Crystal & Case & Functional & Remark & E$_{vac}$ − E$_{F}$ [eV] \\
\hline
In$_{2}$ZnO$_{4}$ & nanosheet & DFT-PBEsol & doubtful & 6.39 \\
In$_{2}$ZnS$_{4}$ & nanosheet & DFT-PBEsol & doubtful & 6.50 \\
Nb2S3Te & sheet, +1.6% uniaxial strain along a shortest lattice vector & DFT-PBEsol & doubtful & 5.75 \\
VF$_{3}$ & nanosheet & DFT-PBEsol & - & 5.67 \\